First-principles data

Task: estimate the ωB97M-V without VV10//ωB97X-D3(BJ) result for gaseous WSF (name: fluorosulfidotungsten) (remark: not checked against measurements).
Answer: static isotropic electronic polarizability α_iso 9.46 Å3

Q: What does ωB97M-V without VV10//ωB97X-D3(BJ) give for gaseous SnMe(OH) (name: hydroxo(methyl)tin) (remark: not checked against measurements)?
A: The static isotropic electronic polarizability α_iso is 9.43 Å3.

Task: estimate the ωB97M-V without VV10//ωB97X-D3(BJ) result for gaseous Be(OH)2 (name: dihydroxoberyllium) (remark: not checked against measurements).
Answer: static isotropic electronic polarizability α_iso 3.53 Å3

Q: What does ωB97M-V without VV10//ωB97X-D3(BJ) give for gaseous CoHCl (name: chlorohydridocobalt) (remark: not checked against measurements)?
A: The static isotropic electronic polarizability α_iso is 6.50 Å3.

Task: estimate the ωB97M-V without VV10//ωB97X-D3(BJ) result for gaseous Ni(PH3) (name: (phosphine)nickel) (remark: not checked against measurements).
Answer: static isotropic electronic polarizability α_iso 9.97 Å3

Q: What does ωB97M-V without VV10//ωB97X-D3(BJ) give for gaseous WFCl3 (name: trichlorofluorotungsten) (remark: not checked against measurements)?
A: The static isotropic electronic polarizability α_iso is 12.7 Å3.

Task: estimate the ωB97M-V without VV10//ωB97X-D3(BJ) result for gaseous TaI5 (name: tantalum pentaiodide) (remark: not checked against measurements).
Answer: static isotropic electronic polarizability α_iso 34.1 Å3

Task: estimate the ωB97M-V without VV10//ωB97X-D3(BJ) result for gaseous SnCl3(NHtBu) (name: (tert-butylamido)trichlorotin) (remark: not checked against measurements).
Answer: static isotropic electronic polarizability α_iso 20.3 Å3

Q: What does ωB97M-V without VV10//ωB97X-D3(BJ) give for gaseous SiMe3(OEt) (name: ethoxytrimethylsilane) (remark: not checked against measurements)?
A: The static isotropic electronic polarizability α_iso is 13.9 Å3.

Q: What does ωB97M-V without VV10//ωB97X-D3(BJ) give for gaseous SnCl3(SMe) (name: trichloro(methanethiolato)tin) (remark: not checked against measurements)?
A: The static isotropic electronic polarizability α_iso is 16.9 Å3.

Q: What does ωB97M-V without VV10//ωB97X-D3(BJ) give for gaseous WOCl4(NCMe) (name: (acetonitrile)tetrachlorooxotungsten) (remark: not checked against measurements)?
A: The static isotropic electronic polarizability α_iso is 20.5 Å3.

Q: What does ωB97M-V without VV10//ωB97X-D3(BJ) give for gaseous AgF2 (name: silver difluoride) (remark: not checked against measurements)?
A: The static isotropic electronic polarizability α_iso is 5.20 Å3.

Task: estimate the ωB97M-V without VV10//ωB97X-D3(BJ) result for gaseous As(SiMe3)Cl2 (name: dichloro(trimethylsilyl)arsine) (remark: not checked against measurements).
Answer: static isotropic electronic polarizability α_iso 18.5 Å3

Q: What does ωB97M-V without VV10//ωB97X-D3(BJ) give for gaseous InCl2(Me-amd) (name: dichloro(N,N'-dimethylacetamidinato)indium) (remark: not checked against measurements)?
A: The static isotropic electronic polarizability α_iso is 19.0 Å3.

Q: What does ωB97M-V without VV10//ωB97X-D3(BJ) give for gaseous SiMe3(NHMe) (name: trimethyl(methylamino)silane) (remark: not checked against measurements)?
A: The static isotropic electronic polarizability α_iso is 12.7 Å3.

Task: estimate the ωB97M-V without VV10//ωB97X-D3(BJ) result for gaseous Pt(allyl)2 (name: bis(allyl)platinum) (remark: not checked against measurements).
Answer: static isotropic electronic polarizability α_iso 16.0 Å3